First-principles data

Task: estimate the DFT (r2SCAN) result for the Au interstitial (Au_{i}) in HZO (P21) (ordered alloy) (remark: the spin is unsure; a lower state may be missing).
Answer: unpaired-electron count n_unp at a net charge of +4 1, unpaired-electron count n_unp at a net charge of +3 0.0, unpaired-electron count n_unp at a net charge of +1 0.0, unpaired-electron count n_unp at a net charge of -1 0.0 and μ_Au in the PAW sphere at defect charge state q = +4 0.26 Bohr magnetons

Task: estimate the rev-vdW-DF2 result for the reaction HCN* → CN* + H* on Al/Cu-terminated θ-CuAl2(101) (remark: this method missed its lab check; a much lower path may exist).
Answer: Ea from the adsorbed reactant 1.47 eV and transition-state energy referenced to the vapor-phase reactant -0.03 eV

Q: What does r²SCAN+rVV10 give for the band of the rock of CH3 bonded to N (the 3rd highest in wavenumber of 3 such; 4 modes per cell) at the reacting site after the step Si-H* + HfCp(NMe2)3 → Si-Hf(C5H5)(NMe2)2* + HNMe2 on Si(100)-(2×1)-H phase with all dimers doubly occupied as H–Si–Si–H (cell area 1.2 nm²) (remark: not checked against measurements; the product may have lower forms)?
A: The surface-normal component of the infrared intensity per cell is 2.1 km/mol.

Task: estimate the transition-state theory with Eckart tunneling on PBE0-D3(BJ)//ωB97X-D3(BJ) result for the gas-phase reaction Hf(MeCp)2(CH3)2 + cyclo[OSiH2OSiH2] → Hf(OSiH2OSiH2(cyclo[C(CH3)CHCHCHCH]))(MeCp)(CH3)2 (second reactant: a molecular model of a siloxane ring of two Si; surface modeled: silica) (remark: not checked against measurements; part of the path wasn't followed, so the barrier may be higher).
Answer: base-10 logarithm of the limiting high-pressure rate constant k∞ in cm³ molecule⁻¹ s⁻¹ at 100 °C -26.1, base-10 logarithm of the limiting high-pressure rate constant k∞ in cm³ molecule⁻¹ s⁻¹ at 200 °C -23.8, base-10 logarithm of the limiting high-pressure rate constant k∞ in cm³ molecule⁻¹ s⁻¹ at 300 °C -22.3 and base-10 logarithm of the limiting high-pressure rate constant k∞ in cm³ molecule⁻¹ s⁻¹ at 400 °C -21.2

Task: estimate the DFT (r2SCAN) result for Na replacing Ga (Na_{Ga}) in zinc-blende gallium(III) arsenide (spin magnetic moments of 1 and 0 μB in charge states -1 and -2, respectively) (remark: from an extrapolated curve; such values missed their lab check).
Answer: E(q = -1, Req of q = -2) − E(q = -1, Req of q = -1) 0.13 eV and Huang–Rhys S of the final charge state -1 after a vertical transition at the geometry of charge state -2 15

Q: What does HISS + one-dimensional multiphonon theory with HSE06 coupling give for the H interstitial next to the O vacancy (H_{i}–V_{O}) in monoclinic hafnia (3-fold Hf-coordinated O site, mean distance 2.08 Å, total magnetic moment 0 μB for q = +1 and 1 μB for q = 0) (remark: one charge is never the lowest (negative U); from an extrapolated curve; other routes probably dominate; near or past the s-wave limit, so it only shows fast capture; such values missed their lab check badly, and real capture can be far faster)?
A: The direct multiphonon electron capture cross-section at 300 K, charge state +1 is 1.2e-14 cm².

Q: What does TASK give for interstitial O near the SiO2/Si0.5Ge0.5(001) interface, with Si0.5Ge0.5 strained to match Si (7.0 Å into the Si0.5Ge0.5 from interface 2, bonded to 2 Si at charge 0) (remark: one site in one model; shallow levels aren't counted)?
A: The lowest-energy charge state over the entire Si0.5Ge0.5 bandgap is 0.00 e.

Task: estimate the DFT (r2SCAN) result for an O atom (bonded to 3 Ga and 1 Zn; 2.52 Å from the defect) at an O vacancy (charge +2; the missing O was bonded to 2 Ga and 1 Zn; nearest metals Zn at 1.8 Å, Ga at 2.0 Å, Ga at 2.4 Å, Ga at 3.0 Å and Zn at 3.2 Å) in gallium zinc oxide (amorphous, 1 Ga per 1 Zn) (remark: such values missed their lab check; a learned potential made the glass).
Answer: C_Q(¹⁷O) 4.26 MHz and ηQ 0.52

Task: estimate the r²SCAN+rVV10 result for the reaction Ti-O + CH3OH → Ti-OCH3 + H-O of one molecule with one Ti-O bond in TiO2 (amorphous) (scission of a representative 1.97 Å bond, with 6 O around the attacked titanium and 3 Ti around the leaving oxygen, whose other bonds lie 102° and 145° from it) (remark: barely checked against measurements; a learned potential made the glass; other bonds change too; probably about 0.2 eV too low, to judge by coupled cluster on molecules; the search is unsure in glasses with a metal; includes the molecule's move from another atom, where it may react more easily; the attacked bond doesn't fully break).
Answer: activation barrier ΔE‡ referenced to the molecule's most stable precursor state at the bond 1.78 eV

Q: What does RPBE ΔSCF on r²SCAN+rVV10 geometries give for a C atom (bonded to 2 O and C) of intact adsorbed tBuCOOH on uncovered (0001) face of cobalt (coverage = 1.19/nm2) (remark: its lab check passed, but had no case like this)?
A: The C 1s BE (vs. EF, one-point calibration to experiment) is 287.16 eV.

Q: What does r²SCAN ΔSCF on r²SCAN+rVV10 geometries give for a C atom (in C6H14O3V; bonded to H, O and 2 C; one of 2 alike) of the adsorbed product of the step O-H* + VO(OiPr)3 → O-VO(OiPr)2* + iPrOH on hydroxylated α-Al2O3(0001) termination with 15.3 μ-OH/nm² (coverage = 0.73/nm2) (remark: its lab check passed, but had no case like this; the product may have lower forms)?
A: The binding energy Eb of the carbon 1s level with respect to the vacuum level of the surface without adsorbates (calibrated to one measured line) is 291.21 eV.

Task: estimate the RPBE//rev-vdW-DF2 result for the surface reaction CCF2_ads → CCF_ads + F_ads on single-crystal Ir(100).
Answer: Ea from the adsorbed reactant 0.79 eV